rhombohedral Al2PSb in R3m was studied in vdW-DF-cx, where its calculated max. energy gap near EF equals 0.403 eV and its calculated energy gap between occupied and unoccupied states equals 0.403 eV.